Simulation summary

Formula, System, Method, Remark, Arrhenius Ea for molecular desorption at 250 °C [eV], Decadic logarithm of the molecular desorption rate constant in s⁻¹ at 150 °C, Decadic logarithm of the molecular desorption rate constant in s⁻¹ at 250 °C, Decadic logarithm of the molecular desorption rate constant in s⁻¹ at 350 °C
methylated amorphous SiO₂ with 2.8 Si-CH₃/nm² and 1.4 OH/nm² (model of SiOCH), "tricarbonyl(trimethylenemethane)ruthenium adsorbed on a full inhibitor layer of bis(dimethylamino)dimethylsilane (bound by SiMe2(NMe2)2 + H* → SiC4H12N* + C2H7N; 0.7 per nm²), 1.45 nm² cell", transition-state theory on optB88-vdW//r2SCAN+rVV10, not checked against measurements; one patch of a glass that a learned potential made; the slab may have a lower form; with estimated vibrations, 0.69, 9.3, 10.9, 12.0